DFT results

SevenNet-0 (machine-learned potential) run on Pb3SiGe4 (P3m1) finished: atomic volume = 28 Å3/atom
WC run on SnSe (F-43m) (remark: doubtful: it includes the strain energy of another functional's geometry) finished: ΔE relative to the B1 phase = 373.7 meV per atom